Simulation summary

compound, space group, system, method, remark, result, measured
Ga3InSe3S, "P3m1, trigonal", "substitutional Ge on the Ga site (Ge_Ga) (next to 1 In and 3 Se), substituted fraction x = 1/12", LDA, -, theoretical E_gap (HOMO-LUMO) 0.000 eV, -
MnP-type SnPd(001) surface, -, slab thickness = 12.6 Å, r²SCAN, -, work function Φ 4.29 eV, -
TaNi3, Pmmn, "(100) surface, 6.4 Å film", PBEsol, doubtful: it includes the strain energy of another functional's geometry, surface formation energy 2.78 J/m^2, -
AlB2N3, -, isolated sheet, PBE+D4, -, ionisation energy 5.41 eV, -
La2Ni2I (lanthanum nickel iodide), "P-6m2, hexagonal", "(11-20) surface plane, slab thickness = 4.1 Å", r²SCAN, doubtful: it includes the strain energy of another functional's geometry, surface formation energy 0.92 J/m^2, -
tetragonal TlSe(101) surface, -, slab thickness = 8.1 Å, r²SCAN, -, E_vac − E_CBM 4.06 eV, -
GaAlN2 (gallium aluminum nitride), "Pmc21, orthorhombic", "neutral N-site vacancy (V_N) (site 2 of 2), 32-atom supercell, referenced to the pure elements", PBE, -, defect formation energy 4.58 eV, -
Al3AsSb2, Cm, "neutral Al vacancy (next to 1 As and 3 Sb), 30-atom cell", r²SCAN, -, average outward displacement of the defect's nearest neighbors -0.200 angstrom; largest displacement of a host atom 0.326 angstrom, -
BaCu2As2, I4/mmm, "Ag substituting for Cu, 1 in 10", LDA, -, density of electronic states g(E) within roughly 0.4 eV on either side of the Fermi level 0.417 states/eV per atom, -
PbGe3 (lead germanide), "P3m1, trigonal", "(11-20) surface plane, slab thickness = 10.5 Å", PBEsol, -, theoretical band gap 0.00 eV, -
ZrTiO4 (zirconium titanium oxide), "Cmmm, orthorhombic", -, MACE-MPA-0 (machine-learned potential), -, volume 12.0 A^3/atom, -
RuCePO, "P4/nmm, tetragonal", -, PBE, doubtful, density of electronic states g(E) within roughly 0.2 eV on either side of the Fermi level 1.068 states/eV per atom, -
Rb4PdPtC4 (rubidium palladium platinum carbide), "C2/m, monoclinic", "(010) surface plane, slab thickness = 8.0 Å", PBEsol, -, theoretical band gap 0.77 eV, -
Cd3Zn2S5 (cadmium zinc sulfide), "Cm, monoclinic", "(010) surface plane, slab thickness = 8.1 Å", PBEsol, -, E_vac − E_CBM 4.26 eV, -
ZrO2 (zirconium oxide), "Pca21, orthorhombic", "(100) surface plane, slab thickness = 5.3 Å", HSE06@PBE, -, E_vac − E_CBM 2.89 eV, ZrO2 (phase not stated): electron affinity 2.4 eV
InGaAsSb, Pmm2, "Zn substituting for Ga, 1 in 8", r2SCAN+rVV10, -, theoretical E_gap (HOMO-LUMO) 0.000 eV, -